Q: What does LDA give for the Fe-Co-Pt-Ni compound Fe2CoPt2Ni in P4mm?
A: The net spin moment is 1.47 μ_B/atom.

Q: What does LDA give for the Co-Ga compound Co4Ga in I4/m (-3.6% biaxial strain in the (001) plane, other dimensions held)?
A: The net spin moment is 0.80 μ_B/atom.

Task: estimate the r2SCAN-L result for Ag4Co in Ibam.
Answer: net spin moment 0.33 μ_B/atom

Q: What does LDA give for alpha-diiron trioxide?
A: The net spin moment is 1.36 μ_B/atom.
When Fe2O3 (R-3c) is measured, the saturation moment per atom is 0.002 μB (α (hematite), in a saturating field, along perpendicular to [111], weak ferromagnetic moment of canted antiferromagnet).

Task: estimate the r2SCAN result for NbCo7 in Fm-3m.
Answer: net spin moment 1.21 μ_B/atom

Task: estimate the r2SCAN result for the Cr-Pt-Ag compound CrPt9Ag2 in P4/mmm (spins ferromagnetic).
Answer: net spin moment 0.29 μ_B/atom

Task: estimate the MVS result for ZnAg2Mn2O6 in R-3.
Answer: net spin moment 0.55 μ_B/atom

Task: estimate the HSE06 result for TiAlO3 in R-3.
Answer: net spin moment 0.20 μ_B/atom